Computed values

Formula & Space group & Case & Theory & Remark & Result \\
\hline
triniobium octabromide & - & two-dimensional structure & rev-vdW-DF2 & doubtful & work function 4.59 eV \\
(110) Hf$_{2}$FeCu surface & P4/mmm & 8.8 Å film & HLE17 & - & work function 4.30 eV \\
VMnRuCo & F-43m & $\mathrm{Cu_{Mn}}$ center, 1 in 8 & r2SCAN meta-GGA & - & density of states within about 0.4 eV of the Fermi energy 0.586 states/eV per atom; spin polarisation near the Fermi level 38.34 %; highest spin magnetic moment among all atomic sites 3.570 μ_B \\
cadmium oxide & - & (101) thin film, about 10 Å thick, with Zn for the outermost Cd & HSE06 hybrid DFT & - & conduction band minimum below the vacuum level 4.45 eV \\
La$_{4}$Zn$_{4}$SiGe$_{3}$ & Imm2 & - & r2SCAN meta-GGA & - & density of states within about 0.4 eV of the Fermi energy 0.554 states/eV per atom; G$_{VRH}$ 59.40 GPa; Young's modulus E in the Hill approximation 142.3 GPa; enthalpy of mixing ΔH$_{mix}$ from the P63/mmc end members LaZnSi and LaZnGe -0.259 meV/atom; polycrystalline Poisson's ratio ν (Hill average) 0.198; longitudinal wave velocity of the polycrystalline aggregate 4.962 km s⁻¹ \\
ZrPd4Zn5 & P4/mmm & (110) surface, 4.3 Å film & HSE06 hybrid DFT & doubtful: it includes the strain energy of another functional's geometry & specific surface energy 1.29 J m⁻² \\
NbWSnS6 & Cm & sheet, 2 layers & vdW-DF3-opt2 & - & density of states within about 0.2 eV of the Fermi energy 0.391 states/eV per atom \\
CaCu$_{6}$As$_{2}$ & P4/mmm & neutral $\mathrm{As_{i}}$ center, 36-atom cell, from the pure elements & DFT (PBEsol) & - & defect formation enthalpy ΔH$_{f}$ 1.20 eV \\
MgAg$_{3}$ZnGa & P2$_{1}$/m & - & r2SCAN meta-GGA & - & formation energy per atom -0.05 eV per atom \\
ScHfPtPd & F-43m & neutral $\mathrm{V_{Pt}}$ center, 32-atom cell, from the pure elements & optB86b-vdW & doubtful: it includes the strain energy of another functional's geometry & defect formation enthalpy ΔH$_{f}$ 3.30 eV \\
AgAu$_{3}$Al$_{4}$S$_{2}$Te$_{6}$ & P1 & - & vdW-DF-cx & doubtful: it includes the strain energy of another functional's geometry & enthalpy of mixing ΔH$_{mix}$ from the P1 end members Ag$_{2}$Al$_{2}$STe$_{3}$ and Au$_{2}$Al$_{2}$STe$_{3}$ 20.54 meV/atom \\
Sr$_{2}$In$_{2}$O$_{5}$ & - & (100) thin film, about 14 Å thick (on the ordered crystal's own axes), with Ca for the outermost Sr & DFT (PBEsol) & - & ⟨d$_{NN}$⟩ 2.222 Å; vertical distance between the top and bottom atoms 12.29 Å; d$_{NN}$ between a substituted site and the rest of the film 2.440 Å \\
ZrTa2C & Cmmm & (100) surface, 9.6 Å film & PBEsol+SOC & - & work function 4.42 eV \\
Sn$_{2}$Si$_{5}$C$_{6}$Ge & R3m & $\mathrm{N_{C}}$ center (site 4 of 6), 1 in 18 & DFT-LDA & - & density of states within about 0.4 eV of the Fermi energy 0.120 states/eV per atom \\
BaSrHfS$_{4}$ & Cmmm & - & HSE06 hybrid DFT & doubtful & effective mass of electrons 0.27 m0 \\
(10-10) Y$_{3}$PtIn$_{5}$ surface & P-62m & 6.4 Å film & HSE06 hybrid DFT & - & calculated VBM–CBM gap 0.00 eV \\
Ta2NbN3 & P63/mmc & neutral Ta vacancy, 48-atom cell & HSE12 & - & density of states within about 0.4 eV of the Fermi energy 0.205 states/eV per atom \\
Pt$_{4}$NiGa & Cmmm & - & DFT (PBEsol) & - & calculated VBM–CBM gap 0.00 eV \\
CaAu$_{10}$Cu$_{2}$ & P-1 & neutral $\mathrm{N_{i}}$ center, 26-atom cell, from the pure elements & HSE06 hybrid DFT & doubtful: it includes the strain energy of another functional's geometry & defect formation enthalpy ΔH$_{f}$ 3.10 eV \\
(100) W$_{2}$B$_{3}$ surface & Imm2 & 7.6 Å film & N12 & - & work function 4.83 eV \\
MoCoP & Pnma & - & DFT (PBEsol) & - & mean atomic volume 11.8 Å³/atom \\
(010) In$_{3}$Al$_{2}$N$_{2}$P$_{3}$ surface & Imm2 & 5.8 Å film & r2SCAN meta-GGA & - & ionization energy 4.91 eV \\
RuCuAl$_{4}$ & P4/mmm & neutral $\mathrm{Cu_{Ru}}$ center, 24-atom cell & optB86b-vdW & - & density of states within about 0.4 eV of the Fermi energy 0.429 states/eV per atom \\
Ca$_{2}$IrB & R3m & $\mathrm{C_{B}}$ center, 1 in 13 & r2SCAN+SOC & doubtful: it includes the strain energy of another functional's geometry & energy of substitution 1.66 eV \\